Calculated properties

crystal; symmetry; case; method; net spin on the atom (in its Voronoi cell) [electrons]
Si; -; Fe_Si, charge -1, spin 5/2, about Td symmetry, nucleus: Si with 4 Si at 2.35 to 2.36 Å, 7.7 Å from the atom with the most spin, mean of 12 alike; r²SCAN on HSE06 geometries; 0.008
4H-SiC; P63mc; As on Si's site next to a vacancy of Si, 4H polytype, charge -2, spin 1/2, on the quasi-cubic site of Si and the quasi-cubic site of Si, about C1 symmetry, nucleus: C with 3 Si at 1.83 to 1.84 Å, with the most spin; r²SCAN on HSE06 geometries; 0.650